{"formula": "LuCdPO", "sg": "R-3m", "case": "on the lattice of LuZnPO", "xc": "HSE12", "calculated smallest direct gap [eV]": 1.544}
{"formula": "rhombohedral ScAlN₂", "sg": "No. 166", "case": "+3% biaxial strain in the (0001) plane", "xc": "PBE0", "calculated smallest direct gap [eV]": 3.635}
{"formula": "tetragonal LiAu₂SbS₄", "sg": "No. 82", "xc": "HSE12s", "calculated smallest direct gap [eV]": 1.078, "hole mass (harmonic mean over directions) [m_e]": 0.547}
{"formula": "hexagonal La₂O₃", "sg": "No. 164", "xc": "hybrid DFT (HSE06)", "calculated smallest direct gap [eV]": 5.405, "experimental value": "La2O3 (C-form, Ia-3): optical gap 5.6 eV (film, onset of strong absorption, UV absorption edge)"}
{"formula": "rhombohedral Sc₄In₃N₇", "sg": "No. 160", "case": "-4.5% uniaxial strain along [0001], other dimensions held", "xc": "r²SCAN+SOC", "calculated smallest direct gap [eV]": 1.884}
{"formula": "rhombohedral BaSnF₆", "sg": "No. 166", "xc": "DD-RSH-CAM+SOC", "calculated smallest direct gap [eV]": 11.86}
{"formula": "rhombohedral Sc₂ZnSnO₆", "sg": "No. 146", "xc": "hybrid DFT (HSE06)", "calculated smallest direct gap [eV]": 4.867}
{"formula": "RbLuTe2", "sg": "P63/mmc", "xc": "hybrid DFT (HSE06)", "calculated smallest direct gap [eV]": 2.976}
{"formula": "WMo3Se8", "sg": "P-6m2", "case": "+1.5% uniaxial strain along [11-20], other dimensions held", "xc": "r²SCANh", "calculated smallest direct gap [eV]": 1.660}
{"formula": "YBS3", "sg": "C2/m", "case": "+0.75% biaxial strain in the (001) plane", "xc": "DFT (r2SCAN)", "calculated smallest direct gap [eV]": 2.071}
{"formula": "tetragonal Zn₂SiO₄", "sg": "No. 122", "xc": "DFT (r2SCAN)", "calculated smallest direct gap [eV]": 3.472, "experimental value": "Zn2SiO4 (willemite, R-3): band gap 5.4 eV"}
{"formula": "MgZnSn2As4", "sg": "I-4", "xc": "HISS", "calculated smallest direct gap [eV]": 1.347, "hole mass (harmonic mean over directions) [m_e]": 0.209}